{"formula": "MgAl2O4 spinel", "sg": "Fd-3m", "case": "Re on Al's site", "xc": "r2SCAN", "Bader charge of the Re atom in charge state +4 [e]": 3.12, "Bader charge of the Re atom in charge state +3 [e]": 2.88, "Bader charge of the Re atom in charge state +2 [e]": 2.57, "Bader charge of the Re atom in charge state +1 [e]": 2.20, "Bader charge of the Re atom in charge state 0 [e]": 1.68, "Bader charge of the Re atom in charge state -1 [e]": 1.12}
{"formula": "adjacent Re_Mo–O_Se complex in free-standing monolayer 2H-MoSe2", "xc": "HSE06", "remark": "such sites, shapes and spins missed their lab check", "Bader charge on Re (q = -1) [e]": 0.86, "shortest O–Re interatomic distance at charge -1 [Å]": 2.04, "Bader charge on O (q = -1) [e]": -1.07}
{"formula": "luzonite Ga0.75Al0.25As", "case": "rhenium atom occupying an aluminum lattice site, alloy with an ordered atomic arrangement", "xc": "r2SCAN", "Bader charge of the Re atom in charge state +2 [e]": 0.57, "Bader charge of the Re atom in charge state +1 [e]": 0.50, "Bader charge of the Re atom in charge state 0 [e]": 0.41, "Bader charge of the Re atom in charge state -1 [e]": 0.32}
{"formula": "cubic ordered In0.25Al0.75P", "sg": "P-43m", "case": "rhenium atom occupying an aluminum lattice site, alloy with an ordered atomic arrangement", "xc": "r2SCAN", "Bader charge of the Re atom in charge state +2 [e]": 0.74, "Bader charge of the Re atom in charge state +1 [e]": 0.67, "Bader charge of the Re atom in charge state 0 [e]": 0.57, "Bader charge of the Re atom in charge state -1 [e]": 0.46}